First-principles data

Crystal & Space group & Case & Functional & Remark & Result \\
\hline
Au atom dissolved interstitially in amorphous SiO₂ & - & -1 charge state, Fermi level at the middle of the gap, averaged over supercells using the most stable site in each & r2SCAN & not checked against measurements; a learned potential made the glass & dissolution energy relative to bulk Au 3.81 eV; solution energy relative to a free Au atom 0.39 eV \\
a-In–Ga–Zn–O with cation ratio In:Ga:Zn = 5:1:3 & - & O atom (bonded to 3 In and 1 Zn at 2.03 to 2.22 Å), no defects, quench #6 & r2SCAN with semicore states & such values missed their lab check; a learned potential made the glass & ¹⁷O quadrupole coupling C_Q (eQV_zz/h) -1.33 MHz \\
Si₂N₂O & Cmc2₁ & Bi substitutional on Si, total magnetic moment 0 μB for q = +1 and 1 μB for q = 0 & DD-r2SCAN & such barriers missed their lab check, and real ones can be far lower & classical barrier to hole trapping by the defect in charge state 0, from configuration-coordinate curves 0.52 eV; hole capture barrier from Marcus theory (initial charge state 0) 0.37 eV \\
reaction AlH3(N(CH3)3)* → AlH2(N(CH3)3)* + H* on Al-terminated RuAl(100) precovered with 13.0 F per nm² & - & lateral cell area: 1.07 nm² & rev-vdW-DF2 & this method missed its lab check on clean surfaces' barriers; the surface itself rearranges; the layer rearranges into a higher form than its reference, and a lower one may exist; no saddle, as the path falls straight to the products; the top lies below the separated reactants or products & peak energy of the proposed reaction pathway with respect to the gaseous reactant -2.20 eV \\